DFT results

| Formula | Space group | Case | Theory | Remark | Result |
|---|---|---|---|---|---|
| Ca3Cd2Cu2As4 | P-3m1 | ε_biax = -0.75% in the (11-20) plane | PBEsol | without LO-TO splitting | maximum zone-center phonon frequency (no LO-TO splitting) 242 1/cm |
| manganese diantimonide (MnSb2) | I4/mcm | - | PBEsol | - | magnetization M 0.87 μB per atom |
| CoPt3Si8 | Cmmm | - | r²SCAN | - | total EPC strength λ 0.234; mean free path of electrons at 300 K 19.69 nm |
| BaPb3Se4 | Cmmm | - | BEEF-vdW | - | calculated band gap E_g 1.03 eV |
| HfSnO4 | Cmmm | at 5 GPa | PET-MAD-S 1.6+D3(BJ) (machine-learned potential) | - | lowest optical phonon frequency at Γ (imaginary shown as negative) 97.23 1/cm; directionally averaged lattice thermal conductivity κ_L at 300 K 33.49 W/m-K; mean κ_lat of the monoisotopic crystal at T = 300 K 34.15 W/m-K |
| cubic double perovskite strontium aluminum tantalate | - | under uniaxial strain of -1.2% in the [001] direction | r²SCAN | - | lowest optical phonon frequency at Γ (imaginary shown as negative) 27.36 1/cm |
| HfSn2PtS8 | C2/m | ε_biax = +1.5% in the (100) plane | PBEsol | - | volume per atom 22.6 Å³/atom |
| BaCu2As2 | P4/nmm | under +1.2% shear between [001] and [100] | rMS-RPBEl | - | average DOS within approximately ±0.2 eV of the Fermi level 0.381 states/eV per atom; strain energy E_s 0.526 meV/atom; τ 0.700 GPa |